{"compound": "amorphous In-Ga-Zn oxide (In:Ga:Zn = 5:1:6)", "system": "O atom (bonded to 2 In and 2 Zn; 2.91 Å from the defect) at interstitial H (charge +1; as a hydroxyl; nearest metals Ga at 2.4 Å, In at 2.6 Å, Zn at 2.9 Å, In at 3.1 Å and In at 3.2 Å)", "method": "LAK on r2SCAN geometries", "remark": "such values missed their lab check; a learned potential made the glass", "quadrupole coupling C_Q of ¹⁷O [MHz]": 3.64}
{"compound": "HfO2", "space_group": "Pca21", "system": "C on O's site next to a vacancy of O, charge +3, spin 1/2, on the O site with 3 Hf at a mean 2.10 Å and the O site with 4 Hf at a mean 2.18 Å, about C1 symmetry, nucleus: O with 1 C at 1.40 Å and 3 Hf at 2.07 to 2.61 Å, 1.4 Å from the atom with the most spin", "method": "DD-PBE0 on HSE06 geometries", "remark": "the electron may be partly the host's own", "isotropic ¹⁷O hyperfine coupling a [MHz]": -11.3, "axial ¹⁷O hyperfine coupling b (A∥ = a + 2b) [MHz]": -18.3, "quadrupole coupling eQVzz/h of ¹⁷O [MHz]": -7.06, "net spin on the atom (in its Voronoi cell) [electrons]": 0.106}
{"compound": "ordered Hf0.5Zr0.5O2", "space_group": "Pc, no. 7", "system": "pair made of tungsten replacing hafnium and nitrogen replacing oxygen, polar orthorhombic phase, Hf and Zr in alternate (001) planes, charge 0, spin 1/2, on the O site with 2 Hf and 1 Zr at a mean 2.11 Å, about C1 symmetry, nucleus: W with 1 N at 1.77 Å and 5 O at 1.99 to 2.30 Å, part of the defect and with the most spin", "method": "DD-PBE0 on HSE06 geometries", "remark": "transition-metal guests' couplings missed their lab check; much of the isotropic part may be the PAW potential's error; the PAW potential made test molecules' isotropic parts too large; the orbital term is left out, and may be large; the isotropic part lacks core polarization", "isotropic ¹⁸³W hyperfine coupling a [MHz]": -204}
{"compound": "InGaZnO4 in a low-density amorphous state at 5.24 g/cm³", "system": "O atom (bonded to 1 In, 1 Ga and 1 Zn; 2.41 Å from the defect) at an O vacancy with one H 3.7 Å away (charge -1; as H on metal; the missing O was bonded to 1 In and 2 Zn; the metals nearest to the vacant site are In at 1.7 Å, Zn at 1.8 Å, Zn at 1.9 Å, Zn at 2.5 Å and Zn at 3.2 Å)", "method": "r²SCAN", "remark": "such values missed their lab check; a learned potential made the glass; metals trap two of the electrons, and in HSE06 such forms are almost never as stable as charge +1", "quadrupole coupling C_Q of ¹⁷O [MHz]": 4.92, "field-gradient asymmetry η": 0.24}
{"compound": "Q³ α-cristobalite SiO2(101) surface (4.9 SiOH nm⁻²)", "system": "band of the O-H stretch of weakly hydrogen-bonded OH bonded to Si (the lower in wavenumber of 2 such; 3 modes per cell) at the reacting site before the step O-H* + Si(nPr)(OMe)3 → O-Si(OMe)3* + C3H8, 1.6 nm² cell", "method": "r2SCAN+rVV10", "mean length of the stretching bonds [Å]": 0.968, "Cartesian force constant between the bond's two atoms (along the bond) [eV/Å²]": 47.1, "hydrogen-bond length from H to O [Å]": 2.30}
{"compound": "formation of PtH(PH2)Cl2(CO)2 from PtCl2(CO)2 and PH3 by gas-phase oxidative addition", "method": "PBE0-D3(BJ)//ωB97X-D3(BJ)", "remark": "the same calculation in ωB97M-V missed its lab check on activation energies", "activation enthalpy at 298 K (from separated reactants, singlet path) [kJ/mol]": 129.2}
{"compound": "amorphous In-Zn-O with In:Zn = 1:2", "system": "O atom (bonded to 4 Zn; 3.27 Å from the defect) at interstitial H (charge -1; as a hydroxyl; nearest metals Zn at 2.4 Å, In at 2.5 Å, Zn at 2.6 Å, In at 2.7 Å and Zn at 2.7 Å)", "method": "HSE06 on r2SCAN geometries", "remark": "such values missed their lab check; a learned potential made the glass; it may ionize in a larger cell; metals trap two of the electrons, and in HSE06 such forms are almost never as stable as charge +1; the sign means little, as η is near 1", "quadrupole coupling C_Q of ¹⁷O [MHz]": -2.48}
{"compound": "amorphous 1:4:1 indium-gallium-zinc oxide", "system": "O atom (bonded to 1 In, 1 Ga and 1 Zn; 2.89 Å from the defect) at an O vacancy (charge 0; the missing O was bonded to 1 In, 1 Ga and 2 Zn; nearest metals Zn at 1.7 Å, In at 1.7 Å, Zn at 1.8 Å, Ga at 2.4 Å and Ga at 3.6 Å)", "method": "LAK on r2SCAN geometries", "remark": "such values missed their lab check; a learned potential made the glass", "quadrupole coupling C_Q of ¹⁷O [MHz]": 3.90}
{"compound": "CV", "space_group": "Fm-3m, no. 225", "system": "F bound to the C vacancy, F next to 6 V and 12 C, including the vacancy's formation, F taken from F2 gas, removed C referred to the pure element", "method": "RPBE on rescaled r2SCAN geometries", "remark": "not checked against measurements; run without spin, though r2SCAN would give the crystal moments", "solution energy (without zero-point energy) [eV]": -2.76, "solution energy (with zero-point energy from r2SCAN) [eV]": -2.74}
{"compound": "4H-CSi", "space_group": "P63mc, no. 186", "system": "pair made of an interstitial oxygen atom and interstitial carbon, net spin 0 μB at charge 0 and 1 μB at charge -1, in a metastable form at charge 0", "method": "HSE", "remark": "such values missed their lab check", "relaxation energy (charge 0, from the geometry of charge -1) [eV]": 0.47, "Huang Rhys factor (charge 0, from the geometry of charge -1)": 6.2, "effective phonon energy (charge 0, along the 0/-1 configuration coordinate) [meV]": 71, "relaxation energy (charge -1, from the geometry of charge 0) [eV]": 0.49, "Huang Rhys factor (charge -1, from the geometry of charge 0)": 6.1, "effective phonon energy (charge -1, along the 0/-1 configuration coordinate) [meV]": 76}
{"compound": "(0001)-oriented beta-Si3N4 with surface concentrations of 6.0 NH2/nm2 and 6.0 NH/nm2", "system": "reaction N-Zr(C5H5)(NH2)2* + NH3 → N-Zr(NH2)3* + CpH (co-reactant's ligand exchange; following N-H* + ZrCp(NMe2)3 → N-Zr(C5H5)(NMe2)2* + HNMe2 and then N-Zr(C5H5)(NMe2)2* + NH3 → N-Zr(C5H5)(NH2)(NMe2)* + HNMe2 and then N-Zr(C5H5)(NH2)(NMe2)* + NH3 → N-Zr(C5H5)(NH2)2* + HNMe2; the grafted Zr is bonded to one NH of the surface), 1.50 nm² cell", "method": "RPBE//r2SCAN+rVV10", "remark": "not checked against measurements", "adsorption energy before reaction (negative if bound) [eV]": -0.03, "reaction energy (from the separated reactants to the separated products) [eV]": 0.56, "reaction energy (from the separated reactants to the separated products, at the best site found) [eV]": 0.69, "reaction energy (from the separated reactants to the adsorbed products, before desorption) [eV]": 0.74, "desorption energy of the gaseous product [eV]": -0.18}
{"compound": "ordered Mg0.125Zn0.875Se", "space_group": "F-43m, no. 216", "system": "scandium replacing magnesium, an ordered alloy", "method": "r2SCAN with HSE06 band edges + a polaron self-interaction correction", "remark": "less sure for a partly filled d or f shell; the host's gap may be too narrow; this method missed its lab check", "transition level above valence band (+1/0) [eV]": 2.42, "transition level below conduction band (+1/0) [eV]": 0.08}